We ran DFT (r2SCAN) on a (001) slab of Ca5Ag3 intermetallic (I4/mcm, #140) (terminated by a half-occupied layer of Ag, with 2 Ca beneath) and found that its outward relaxation of surface Ag atoms relative to the slab center is -0.66 Å.
When bismuth indate(111) surface (C2/c, #15) (terminated by a half-occupied layer of O, with Bi beneath) is calculated with DFT (r2SCAN), the outward relaxation of surface O atoms relative to the slab center is -0.10 Å.
We ran DFT (r2SCAN) on the (001) surface of YCoSn (Pnma) (ending in Y over Sn) and found that its outward relaxation of surface Y atoms relative to the slab center is -0.37 Å.
When the (100) surface of TlFe2S3 (P21/m) (ending in S over Tl) is calculated with DFT (r2SCAN), the outward relaxation of surface S atoms relative to the slab center is -0.03 Å.
We ran DFT (r2SCAN) on the (100) surface of CaAs2 (P21/m) (ending in Ca over As) and found that its outward relaxation of surface Ca atoms relative to the slab center is -0.38 Å.
When a (011) slab of anapaite (Ca2Fe(PO4)2·4H2O) (CaH-terminated, with 2 O beneath) is calculated with r2SCAN+U, the outward relaxation of surface Ca atoms relative to the slab center is -0.48 Å and the outward relaxation of surface H atoms relative to the slab center is -0.04 Å.
We ran r2SCAN+rVV10 on silicon ditelluride(101) surface (I-42d, #122) (terminated by a half-occupied layer of Te, with Te and Si beneath) and found that its outward relaxation of surface Te atoms relative to the slab center is 0.13 Å.
We ran DFT (r2SCAN) on a (210) slab of scandium nickel phosphide (ScNiP) (Pnma, #62) (P-terminated, with Sc beneath) and found that its outward relaxation of surface P atoms relative to the slab center is -0.01 Å.
When the (001) surface of BiScS3 (P21/m) (ending in S over Bi) is calculated with r2SCAN+rVV10, the outward relaxation of surface S atoms relative to the slab center is -0.05 Å.
We ran DFT (r2SCAN) on the (110) surface of Gd2Ru2O7 (Fd-3m) (ending in half a plane of O over half a plane of GdRu, half a plane of O and GdRuO3) and found that its outward relaxation of surface O atoms relative to the slab center is -0.13 Å.
When C3H8Cl5N2NaO2Os(001) surface (P-1, #2) (H-terminated, with C, H, a half-occupied layer of C, a half-occupied layer of H, a half-occupied layer of C, N, N and H beneath) is calculated with r2SCAN+rVV10, the outward relaxation of surface H atoms relative to the slab center is -0.01 Å.
We ran DFT (r2SCAN) on the (110) surface of Rb2In3 (I4/mmm) (ending in half a plane of Rb over In) and found that its outward relaxation of surface Rb atoms relative to the slab center is 0.43 Å.